compound & space group & system & functional & remark & result \\
\hline
Nb$_3$Rh & Pm$\bar{3}$n & - & DFT-PBE & - & density of states N(E) averaged over approximately E$_F$ ± 0.2 eV 0.778 states/eV per atom \\
PtPdNi$_2$ & Cm & spins ferromagnetic & DFT (LDA) & - & density of states N(E) averaged over approximately E$_F$ ± 0.2 eV 1.637 states/eV per atom; average electron speed at the Fermi level 2.273 10⁵ m/s; spin polarisation of the electronic states near the Fermi level -56.22 %; largest on-site spin moment 0.752 Bohr magnetons \\
SnMoS4 & P3m1 & - & rVV10 & - & density of states N(E) averaged over approximately E$_F$ ± 0.2 eV 0.245 states/eV per atom \\
LaLuNi$_2$O$_6$ & Imm2 & no spin & SCAN & - & density of states N(E) averaged over approximately E$_F$ ± 0.2 eV 0.335 states/eV per atom \\
C15 ZrV$_2$ & Fd$\bar{3}$m & - & PBE+rVV10L & - & density of states N(E) averaged over approximately E$_F$ ± 0.2 eV 2.088 states/eV per atom \\
CdHgTe$_2$ & P$\bar{6}$m2 & - & DFT-PBE & doubtful & density of states N(E) averaged over approximately E$_F$ ± 0.2 eV 0.227 states/eV per atom \\
Pd$_2$Ge & P6$_3$/mmc & on the lattice of Pd2Si & DFT (LDA) & - & density of states N(E) averaged over approximately E$_F$ ± 0.2 eV 0.471 states/eV per atom \\
Ti$_2$CSn MAX phase & P6$_3$/mmc & +4.5% shear strain between [0001] and [1-100] & WC & - & density of states N(E) averaged over approximately E$_F$ ± 0.2 eV 0.466 states/eV per atom; E$_{strained}$ − E$_{unstrained}$ 9.423 meV per atom; shear stress 4.465 GPa \\
Pt4SiGe3 & Pm & -3.6% biaxial strain in the (001) plane & DFT-PBE & - & density of states N(E) averaged over approximately E$_F$ ± 0.2 eV 0.475 states/eV per atom; E$_{strained}$ − E$_{unstrained}$ 18.05 meV per atom; mean in-plane stress (negative in compression) -4.309 GPa \\
WTiS$_2$Te$_2$ & P$\bar{6}$m2 & - & PBE+D3(BJ) & - & density of states N(E) averaged over approximately E$_F$ ± 0.2 eV 0.659 states/eV per atom; spin polarisation of the electronic states near the Fermi level 30.49 %; largest on-site spin moment 0.195 Bohr magnetons \\
BaMnPSb & I4/mmm & - & DFT-PBE & doubtful & density of states N(E) averaged over approximately E$_F$ ± 0.2 eV 0.298 states/eV per atom \\
B2 RuAl & Pm$\bar{3}$m & +2.4% uniaxial strain along [001], other dimensions held & DFT (LDA) & - & density of states N(E) averaged over approximately E$_F$ ± 0.2 eV 0.826 states/eV per atom; average electron speed at the Fermi level 5.356 10⁵ m/s \\
CuSn3 & C2/m & - & DFT-PBE & - & density of states N(E) averaged over approximately E$_F$ ± 0.2 eV 0.432 states/eV per atom \\
WTi$_3$Si$_2$Ta$_2$ & Pm & - & revTPSS & - & density of states N(E) averaged over approximately E$_F$ ± 0.2 eV 1.212 states/eV per atom \\
MoReSe$_4$ & P$\bar{6}$m2 & - & rVV10 & - & density of states N(E) averaged over approximately E$_F$ ± 0.2 eV 0.672 states/eV per atom \\
Zr$_2$SiGe & Pmn2$_1$ & - & DFT-PBEsol & - & density of states N(E) averaged over approximately E$_F$ ± 0.2 eV 0.245 states/eV per atom \\